Simulation summary

- CdI2 (cadmium(II) iodide), nanosheet: r²SCAN ionization energy 6.7 eV